Compound, System, Theory, Remark, Unit-cell parameter a [angstrom], b lattice parameter [angstrom], c-axis lattice constant [angstrom]
"ZrO2:(Y,Nb) in the polar Pca2₁ phase, on 12.5% and 12.5% of cation sites respectively", "fully relaxed, single Zr24Y4Nb4O64 SQS", HSE06, not checked against measurements, 5.292, 5.072, 5.104